## near-interfacial V_O defect with one F atom added, a-SiO₂ on a-InGaZnO₄, model #2, 2.3 Å into the amorphous InGaZnO4 from interface 1
HSE06 results
remark: one site in one model; the defect moves or rebonds away from this site; an unsure charge correction; a lower structure may be missing; not checked against measurements
F binding energy with EF at the valence band edge of a-InGaZnO₄ (free-atom reference, positive = bound): 1.12 eV
F binding energy with EF at midgap of a-InGaZnO₄ (free-atom reference, positive = bound): 2.43 eV
Eb(F) at EF = EC of a-InGaZnO₄ (vs. free F atom, Eb > 0 means bound): 3.75 eV